First-principles data

| Crystal | Space group | System | Theory | Remark | Result |
|---|---|---|---|---|---|
| Ni2Cu | C2/c | - | PBEsol | - | shortest distance between two atoms 2.451 Å |
| BaOsO3 | Pm-3m | neutral Ba vacancy, 35-atom simulation cell, with respect to the elemental phases | MACE-MPA-0 (machine-learned potential) | - | defect formation energy 4.3 eV |
| ScTaAl4 | F-43m | neutral Sc vacancy, 24-atom cell, from the pure elements | r2SCAN | - | defect formation energy 3.7 eV |
| YAu3Ga2 | P-1 | neutral Y antisite on the Au site (next to 3 Au, 5 Ga and 2 Y), 24-atom supercell | r2SCAN | - | density of states within about 0.4 eV of the Fermi level 0.366 states/eV per atom |
| MnPdPt3Zn3 | Pmmm | - | r2SCAN | - | bulk modulus 182 GPa |
| CsRbS2 | Imm2 | - | r2SCAN | - | lattice constant a 5.093 Å; lattice constant b 7.240 Å; lattice constant c 8.791 Å; density 2.894 g/cm³; mean distance to the nearest neighbour 2.761 Å; mean distance from Rb to its 6 nearest neighbours 3.433 Å |
| NbV2Ga3F18 | P-1 | - | r2SCAN | doubtful | mean electron mass 2.44 m_e |
| SrPdIn4 | P21/m | Y on the Sr site, on 1 of 4 sublattice sites | r2SCAN | - | substitution energy 0.0 eV |
| 4Hc-tantalum diselenide | - | - | HSEsol | - | density of states within about 0.4 eV of the Fermi level 0.549 states/eV per atom |
| YTaN2 | Pnma | (010) surface, 8.0 Å thick film | HSE06 | - | work function 3.5 eV |
| Au5In2 | C2/c | (100) surface, 13.1 Å thick film | HSE06 | - | calculated band gap 0.0 eV |
| Mg4IrRh3 | R-3m | (10-10) surface, 5.0 Å thick film | HSE06 | doubtful: it includes the strain energy of another functional's geometry | surface energy 1.9 J/m2 |